Calculated properties

## TiN (space group Fm-3m), interstitial P, most stable site, P takes a site of N and pushes that atom out, P next to 6 Ti and 2 N, host N displaced off the lattice sites, P taken from P2 gas
PBEsol on rescaled r2SCAN geometries results
remark: not checked against measurements; the small cell strains the interstitial, raising its energy
heat of solution without zero-point correction: 7.20 eV
E_sol incl. r2SCAN ZPE: 7.26 eV